Si_In near the a-HfO2/a-In2O3 interface, d_int = 3.1 Å (in a-In2O3, from interface #1) | HISS (remark: one site in one model; a metastable level in HSE06; includes a wider rearrangement of the stack; the same calculation in HSE06 missed its lab check) | thermodynamic charge-state transition energy (+2/+1) measured from the valence band top of amorphous In2O3 1.18 eV